Computed values

Within r²SCAN, an added Si atom in a-Pd80Si20 (geometry-optimized from the largest cavities, site average) (remark: not checked against measurements; a learned potential made the glass) is found to have a solution energy with bulk silicon as the reference state of -1.04 eV.